First-principles data

Compound; Symmetry; Method; Formation energy [eV/atom]; lab value
PbO; Ibam; r2SCAN+rVV10; -1.26; PbO (litharge, P4/nmm): formation enthalpy -51.5 kcal/mol (298 K)